Computed values

1. Ti2PdGe2 [C2/m]: r2SCAN (remark: metallic, and in good metals electrons carry most of the heat) B/G ratio 2.87, longitudinal speed of sound 5.47 km s⁻¹, transverse speed of sound 2.67 km s⁻¹, v_m 3.00 km s⁻¹, T_Debye 354 K, minimum phonon thermal conductivity 0.95 W/(m·K)